Calculated properties

clean (111) surface of copper, reaction Ta(NtBu)(NMe2)3 → C10H26N4Ta* + H* (by C-H scission; Ta(NtBu)(NMe2)3 = (tert-butylimido)tris(dimethylamido)tantalum) at a full inhibitor layer of butanethiol (bound by BuSH → C4H9S* + ½ H2; 6.1 per nm²), less one molecule per cell,, 1.48 nm² periodic slab model by rev-vdW-DF2//r2SCAN+rVV10 (remark: not checked against measurements; a product has no bond to the surface, and might desorb; a surface atom is drawn up, over an unknown barrier) → reaction energy (from the separated reactants to the adsorbed products) 1.16 eV
amorphous HfO$_{2}$ with 6.7 OH/nm², reaction acetone → C3H5O* + H* (as an enolate), 1.19 nm² periodic slab model by rev-vdW-DF2//r2SCAN+rVV10 (remark: r2SCAN+rVV10 missed its lab check on barriers; one patch of a glass that a learned potential made) → activation barrier (from the adsorbed state) 0.75 eV, transition-state energy (relative to the separated reactants) -0.14 eV
Si(100)-(2×1), with one H on each dimer atom, reaction MoO2(acac)2 → MoC10H14O5* + O* (MoO2(acac)2 = bis(acetylacetonato)dioxomolybdenum), 2.36 nm² cell by rev-vdW-DF2//r2SCAN+rVV10 (remark: r2SCAN+rVV10 missed its lab check on barriers) → activation barrier (from the adsorbed state) 0.56 eV, transition-state energy (relative to the separated reactants) -0.19 eV
θ-TaN(0001), with a full layer of NH in the places of the next N, Mo(CO)6 adsorbed, 0.89 nm² cell by RPBE//r2SCAN+rVV10 (remark: not checked against measurements; its electronic state is in doubt) → molecular adsorption energy (negative if bound) 0.27 eV
bare W(110), bis(ethylbenzene)molybdenum adsorbed on a full inhibitor layer of aniline (bound by aniline → C6H6N* + ½ H2; 2.7 per nm²), 1.48 nm² cell by rev-vdW-DF2//r2SCAN+rVV10 (remark: not checked against measurements; a structure isn't fully relaxed) → molecular adsorption energy (negative if bound) -0.85 eV
clean (0001) surface of ruthenium, reaction HfCl4 → HfCl3* + Cl* at a full inhibitor layer of isopropanol (bound by iPrOH → C3H7O* + ½ H2; 3.8 per nm²), 10 Pa gas pressure, 1.57 nm² cell by transition-state theory on rev-vdW-DF2//r2SCAN+rVV10 (remark: not checked against measurements; from a constrained structure, not a true saddle; the inhibitors move aside, over an unknown barrier; the top may be a constrained point on the way into the layer; with estimated vibrations) → Arrhenius activation energy of the reaction from the adsorbed state (250 °C) 0.38 eV, log10 of the reverse rate constant in s⁻¹ (250 °C) -1.6
amorphous Al2O3 with 7.2 OH per nm², MoO2Cl2 adsorbed on a full inhibitor layer of pinacolborane (bound by HBpin + H* → BC6H12O2* + H2; 2.7 per nm²), 1.11 nm² cell by transition-state theory on optB88-vdW//r2SCAN+rVV10 (remark: not checked against measurements; one patch of a glass that a learned potential made; the slab has a lower form; with estimated vibrations) → Arrhenius activation energy of molecular desorption (400 °C) 0.62 eV, log10 of the rate constant of molecular desorption in s⁻¹ (250 °C) 10.4, log10 of the rate constant of molecular desorption in s⁻¹ (400 °C) 11.8, log10 of the rate constant of molecular desorption in s⁻¹ (550 °C) 12.6
clean (0001) surface of cobalt, H2O adsorbed on a full inhibitor layer of acetylacetone (enol) (bound by Hacac → C5H7O2* + ½ H2; 2.7 per nm²), 1.47 nm² periodic slab model by rev-vdW-DF2//r2SCAN+rVV10 (remark: r2SCAN+rVV10 missed its lab check on layers' densities and losses) → molecular adsorption energy (negative if bound) -0.30 eV
bare TiN(100), reaction [C3H3N2]* + Ru(EtCp)2 → EtCp* + [C3H3N2]Ru(EtCp)* (Ru(EtCp)2 = bis(ethylcyclopentadienyl)ruthenium) at a full inhibitor layer of imidazole (bound by imidazole → C3H3N2* + ½ H2; 3.9 per nm²), 1.78 nm² cell by r2SCAN+rVV10 (remark: not checked against measurements; from a constrained structure, not a true saddle; other bonds change too) → transition-state energy (relative to the separated reactants) 0.83 eV, activation barrier (from the adsorbed state) 1.73 eV
amorphous SiO$_{2}$ with 4.1 OH/nm², reaction O-H* + Y(MeCp)3 → O-Y(MeCp)2* + MeCpH (Y(MeCp)3 = tris(methylcyclopentadienyl)yttrium) at a full inhibitor layer of (dimethylamino)trimethylsilane (bound by SiMe3(NMe2) + H* → SiC3H9* + C2H7N; 2.8 per nm²), 10 Pa gas pressure, 1.45 nm² cell by transition-state theory on r2SCAN+rVV10 (remark: not checked against measurements; a spectator ligand has slipped on or left its metal; one patch of a glass that a learned potential made; the slab has a lower form; with estimated vibrations) → Arrhenius activation energy of the reaction from the adsorbed state (250 °C) 3.11 eV, log10 of the prefactor of the reaction from the adsorbed state in s⁻¹ (250 °C) 11.6, log10 of the rate constant of the reaction from the adsorbed state in s⁻¹ (250 °C) -18.4, log10 of the reaction probability per collision (250 °C) -30.3
amorphous Si$_{3}$N$_{4}$ surface with 4.3 NH$_{2}$ nm⁻² and 4.3 NH nm⁻², dicobalt hexacarbonyl tert-butylacetylene adsorbed, 10 Pa gas pressure, 1.16 nm² cell by transition-state theory on HSE06-D3(BJ)//r2SCAN+rVV10 (remark: not checked against measurements; a lower, reacted state exists; one patch of a glass that a learned potential made; the slab has a lower form) → log10 of the equilibrium fractional coverage by the intact molecule, ignoring reactions (250 °C) -5.5
wurtzite ZnO(0001) surface hydroxylated with 5.6 OH/nm² at bridging sites, reaction RuCp2 → Ru(C5H5)* + C5H5* (RuCp2 = bis(cyclopentadienyl)ruthenium), 10 Pa gas pressure, 1.08 nm² cell by transition-state theory on r2SCAN+rVV10 (remark: this method missed its lab check on sticking probabilities; crowded by its periodic images; from a constrained structure, not a true saddle; the polar slab has an unscreened field; the product can fall back, so it assumes a further step that takes 1 s; with estimated vibrations) → log10 of the net rate per site in s⁻¹, ignoring competing reactions (150 °C) -18.1, log10 of the net rate per site in s⁻¹, ignoring competing reactions (250 °C) -17.2, log10 of the net rate per site in s⁻¹, ignoring competing reactions (350 °C) -16.7, log10 of the net rate per site in s⁻¹, ignoring competing reactions (450 °C) -16.2
clean (110) surface of molybdenum, diethylzinc adsorbed on a full inhibitor layer of butanethiol (bound by BuSH → C4H9S* + ½ H2; 5.9 per nm²), less one molecule per cell,, 10 Pa gas pressure, 1.54 nm² cell by transition-state theory on r2SCAN+rVV10 (remark: not checked against measurements; with estimated vibrations) → log10 of the equilibrium fractional coverage by the intact molecule, ignoring reactions (250 °C) -10.2
amorphous MoO3 with 4.1 OH per nm² (a model of molybdenum's native oxide), reaction O-H* + MoCl5 → O-MoCl4* + HCl at a full inhibitor layer of bis(dimethylamino)dimethylsilane (bound by SiMe2(NMe2)2 + H* → SiC4H12N* + C2H7N; 2.0 per nm²), 1.46 nm² cell by optB88-vdW//r2SCAN+rVV10 (remark: not checked against measurements; from a constrained structure, not a true saddle; its electronic state is in doubt; one patch of a glass that a learned potential made) → transition-state energy (relative to the separated reactants) -0.40 eV, shift of the transition-state energy by the inhibitor (inhibited less uninhibited surface, each at its best site) 0.03 eV
clean (111) surface of rhodium, reaction Hf(NMe2)4 → C8H23HfN4* + H* (by C-H scission; Hf(NMe2)4 = tetrakis(dimethylamido)hafnium) at a full inhibitor layer of aniline (bound by aniline → C6H6N* + ½ H2; 3.0 per nm²), less one molecule per cell,, 10 Pa gas pressure, 0.99 nm² cell by transition-state theory on r2SCAN+rVV10 (remark: not checked against measurements; r2SCAN+rVV10's magnetism here may be an artefact; with estimated vibrations) → Arrhenius activation energy of the reaction from the adsorbed state (250 °C) 0.29 eV, log10 of the prefactor of the reaction from the adsorbed state in s⁻¹ (250 °C) 13.1, log10 of the rate constant of the reaction from the adsorbed state in s⁻¹ (250 °C) 10.3, log10 of the reverse rate constant in s⁻¹ (250 °C) 7.3, log10 of the reaction probability per collision (250 °C) 0.0
bare NiSi(010), in the setting Pnma, whose b is the shortest axis, bis(ethylcyclopentadienyl)ruthenium adsorbed on a full inhibitor layer of butanethiol (bound by BuSH → C4H9S* + H*; 4.4 per nm²), 1.13 nm² cell by transition-state theory on r2SCAN+rVV10 (remark: not checked against measurements; the slab has a lower form; with estimated vibrations) → Arrhenius activation energy of molecular desorption (250 °C) 0.71 eV, log10 of the prefactor of molecular desorption in s⁻¹ (250 °C) 18.2, log10 of the rate constant of molecular desorption in s⁻¹ (150 °C) 9.7, log10 of the rate constant of molecular desorption in s⁻¹ (250 °C) 11.4, log10 of the rate constant of molecular desorption in s⁻¹ (350 °C) 12.5
bare TiC(100), reaction C4H9S* → C4H9* + S* at a full inhibitor layer of butanethiol (bound by BuSH → C4H9S* + H*; 2.5 per nm²), 1.21 nm² cell by optB88-vdW//r2SCAN+rVV10 (remark: r2SCAN+rVV10 missed its lab check on layers' densities and losses; a product that is written as adsorbed lies loose; the products may lie far above their lowest places) → reaction energy (to the adsorbed products) 0.61 eV
amorphous WO3 with 4.1 OH per nm² (a model of tungsten's native oxide), carrying the product of O-H* + Mo(MeCp)(CO)2(NO) → O-Mo(CO)2(NO)* + MeCpH, reaction Mo(CO)2(NO)* + H2 → Mo(CO)(NO)(H2)* + CO, 10 Pa gas pressure, 1.46 nm² cell by transition-state theory on rev-vdW-DF2//r2SCAN+rVV10 (remark: not checked against measurements; an approximate top, which may be no true saddle; one patch of a glass that a learned potential made; the precursor's own reaction is doubtful) → log10 of the reverse rate constant in s⁻¹ (250 °C) 13.0, log10 of the reaction probability per collision (250 °C) -12.4
amorphous InGaZnO$_{4}$ with 6.9 OH/nm², MoF6 adsorbed, 1.16 nm² periodic slab model by optB88-vdW//r2SCAN+rVV10 (remark: not checked against measurements; a lower, reacted state exists; includes a rearrangement of the surface; one patch of a glass that a learned potential made; the slab has a lower form) → molecular adsorption energy (negative if bound) -1.97 eV
2×1-reconstructed Ge(100) with both atoms of each dimer terminated by one H apiece, tetrakis(dimethylamido)hafnium adsorbed, 10 Pa gas pressure, 1.28 nm² cell by transition-state theory on r2SCAN+rVV10 (remark: not checked against measurements) → log10 of the equilibrium fractional coverage by the intact molecule, ignoring reactions (250 °C) -9.1
bare Mo(110) versus hydroxylated wurtzite ZnO(0001), with 5.6 bridging OH per nm², initial uptake of Mo(CO)6 with no inhibitor, at 10 Pa precursor by transition-state theory on r2SCAN+rVV10 (no better than guessing on published processes) (remark: this method missed its lab check on sticking probabilities; first steps on ideal surfaces, not a film's selectivity; the limits are for a further step that takes 1 s or no time; this approach missed its lab check on selectivity; uptake on Mo(110) may be too high) → lower limit of log10 of the uptake rate on Mo(110) over that on ZnO (250 °C) 2.9, lower limit of log10 of the uptake rate on Mo(110) over that on ZnO (350 °C) 3.2, upper limit of log10 of the uptake rate on Mo(110) over that on ZnO (250 °C) 6.0, upper limit of log10 of the uptake rate on Mo(110) over that on ZnO (350 °C) 7.2
disordered RuO2 layer on Ru(0001), with 3.8 OH per nm² (a model of ruthenium's native oxide), carrying the product of O-H* + MoOCl4 → O-MoOCl3* + HCl, H2 adsorbed, 1.57 nm² periodic slab model by rev-vdW-DF2//r2SCAN+rVV10 (remark: not checked against measurements; its electronic state is in doubt; one patch of a glass that a learned potential made) → molecular adsorption energy (negative if bound) -0.09 eV